Computed values

- clean monoclinic HfO<sub>2</sub>(001) surface, surface O atom (bonded to Hf, and to O of the adsorbate; 0.3 Å above the adsorbate-free surface's top heavy atom) beside intact adsorbed O3, coverage 0.95 per nm²: r2SCAN on r2SCAN+rVV10 geometries (remark: the surface is metastable, as it has a lower form; at best metastable, as a reacted form is lower; a bond of the surface opens; less sure, as electrons probably drifted into a level that the hole pulls down) Bader charge on O in the core-hole state, including the charge of the hole -0.39 e